First-principles data

r2SCAN+U predicts that tetragonal CmVO₄ in I4₁/a has a free path beyond which half of the heat is carried at 600 K by the Boltzmann equation in r2SCAN+U of 21.0 nm and a share of the heat-carrying phonons' scattering that is by four-phonon collisions at 600 K by the Boltzmann equation in r2SCAN+U of 7.9 %.
r2SCAN+U gives Ra2U2O7 in Cmcm a free path beyond which half of the heat is carried at 600 K by the Boltzmann equation in r2SCAN+U of 13.6 nm and a share of the heat-carrying phonons' scattering that is by four-phonon collisions at 600 K by the Boltzmann equation in r2SCAN+U of 11.0 %.
r2SCAN+U gives YCrGeO5 in Pbam a free path beyond which half of the heat is carried at 600 K by the Boltzmann equation in r2SCAN+U of 20.8 nm and a share of the heat-carrying phonons' scattering that is by four-phonon collisions at 600 K by the Boltzmann equation in r2SCAN+U of 9.0 %.